DFT results

## BaCaCo4O7 (P1)
r2SCAN+U results
net magnetic moment μ: 0.00 μB/atom